First-principles data

1. H interstitial in amorphous In-Ga-Zn-O (In:Ga:Zn = 10:1:1), number of atoms: 177, sample index: 3, Fermi level: CBM, reference: ½H$_{2}$: HISS (remark: a learned potential made the glass; not checked against measurements) formation energy at the most stable site (charge +1) -1.32 eV, formation energy at the most stable site (charge -1, counting only the hydride at -1) 0.49 eV, formation energy at the most stable site (charge -1, as a hydroxyl beside two trapped electrons) 0.48 eV
2. the gas-phase dissociation nPrOH → C2H5 + CH2OH, parent molecule: 1-propanol: r2SCAN-D4//ωB97X-D3(BJ) (remark: not checked against measurements) bond dissociation energy at 0 K 3.23 eV
3. Ru(0001) (clean surface), surface Ru atom (bonded to 9 Ru, and to Cl of the adsorbate; level with the adsorbate-free surface's top heavy atom; one of 6 alike) beside intact adsorbed TiCl4, adsorbate coverage of 0.99 per nm²: r2SCAN ΔSCF on r2SCAN+rVV10 geometries (remark: its lab check passed, but had no case like this) core-level Ru 3d5/2 binding energy (from the Fermi level, calibrated to one measured line) 279.67 eV, core-level Ru 3d5/2 binding-energy shift (relative to the substrate's own line) -0.33 eV, initial-state part of the Ru 3d5/2 shift (relative to the substrate's own line) -0.27 eV, final-state (screening) part of the Ru 3d5/2 shift (relative to the substrate's own line) -0.06 eV
4. Cl⁺ fragment ion production via e⁻ + WH$_{2}$Cl → WH$_{2}$ + Cl⁺ + 2e⁻ in the gas phase: B2GP-PLYP-D3(BJ)//ωB97X-D3(BJ) (remark: not checked against measurements) thermochemical threshold energy at 0 K 17.41 eV
5. (100)-(2×1) Si$_{0.5}$Ge$_{0.5}$ with one H on each dimer atom, etch step H(g) → H (on the site's own Si), with the surface's Ge-Si (the named bond) parted (the first reaction of H• near the Si-Ge back bond of (*Ge)2SiH2; once the site has reacted with 1 H2), initial bond lengths at one Si site: Si–H 1.49 and 1.49 Å, Si–Ge 2.38 and 2.38 Å, cell area 1.22 nm²: r2SCAN+rVV10 (remark: not checked against measurements; one random arrangement of the alloy) reaction energy (from the separated reactants to the product) -1.25 eV
6. methylated a-SiO$_{2}$ representing SiOCH, with surface densities of 2.8 nm⁻² for Si-CH$_{3}$ and 1.4 nm⁻² for OH, (dimethylamino)dimethyl(octyl)silane adsorbed, lateral cell area 2.90 nm², under 10 Pa of gas: transition-state theory on r2SCAN+rVV10 (remark: not checked against measurements; one patch of a glass that a learned potential made; the slab may have a lower form) log10 of the equilibrium fractional coverage by the intact molecule, ignoring reactions (250 °C) -6.9
7. gas-phase dissociative electron attachment e⁻ + WEtCl5 → WEtCl4 + Cl⁻: ωB97M-V//ωB97X-D3(BJ) (remark: not checked against measurements) thermochemical threshold energy at 0 K -1.83 eV
8. an isolated pair of neutral Mn and Zr atoms, lowest electronic state found, relative to the separate atoms: scalar-relativistic Hartree-Fock (remark: not checked against measurements) interaction energy (0.25 Å apart) 10251.8 eV, interaction energy (0.3 Å apart) 6794.6 eV, interaction energy (0.35 Å apart) 4512.3 eV, interaction energy (0.4 Å apart) 3130.0 eV, interaction energy (0.45 Å apart) 2252.1 eV, interaction energy (0.5 Å apart) 1650.1 eV
9. MoSi2 (space group I4/mmm), C11b structure, under a constant hydrostatic tension of 2 GPa, in tension along [001], other stresses relaxed, stress and strain counted from the hydrostatic state: DFT-r2SCAN (remark: past the first instability in r2SCAN) volume change (at 10% tensile strain) 6.8 %, volume change (at 12.5% tensile strain) 8.4 %, volume change (at 15% tensile strain) 10.2 %, volume change (at 17.5% tensile strain) 12.0 %, volume change (at 20% tensile strain) 13.9 %, volume change (at 22.5% tensile strain) 15.9 %
10. Al-Nb co-doped m-HfO$_{2}$ (P21/c), 6.25 cat% Al and 6.25 cat% Nb, zero stress, one Hf$_{28}$Al$_{2}$Nb$_{2}$O$_{64}$ special quasirandom structure (SQS): r2SCAN+rVV10 mean Born effective charge of Al 3.49 e, mean Born effective charge of Hf 5.14 e, mean Born effective charge of Nb 6.20 e, mean Born effective charge of O -2.55 e
11. amorphous In-Ga-Zn oxide (In:Ga:Zn = 1:2:1), Zn atom (bonded to 4 O; 2.83 Å from the defect) at interstitial H (charge -1; as H on metal; nearest metals Zn at 1.8 Å, In at 1.9 Å, Zn at 2.8 Å, Ga at 3.0 Å and Zn at 3.2 Å): DFT-r2SCAN (remark: not checked against measurements; a learned potential made the glass; usually not the lowest form at this charge; includes a lasting rearrangement of the glass; without the cell's charged background, about 0.2 eV higher per unit of positive charge; with the core hole its sign may differ) initial-state Zn 1s binding-energy shift (relative to its element's mean in the defect-free film) -0.32 eV, initial-state Zn 1s binding-energy shift (relative to the same atom without the defect) 0.11 eV
12. HfO2/nitrided SiO2 on Si(001), model's 24 O atoms bonded to two Si in the amorphous SiO2 on the channel's lower face in a stack: PBEsol on HSE06 geometries (remark: atoms' shifts narrowly missed their lab check; one small model of the interface; includes this model's interface dipole) mean initial-state O 1s binding-energy shift (relative to the mean line inside the amorphous SiO2 on the channel's upper face) 0.18 eV, lowest initial-state O 1s binding-energy shift (relative to the mean line inside the amorphous SiO2 on the channel's upper face) -0.27 eV, highest initial-state O 1s binding-energy shift (relative to the mean line inside the amorphous SiO2 on the channel's upper face) 0.60 eV